Simulation summary

Sc2CaSe3 (space group Immm); r2SCAN; Fermi-level density of states 0.48 per eV per atom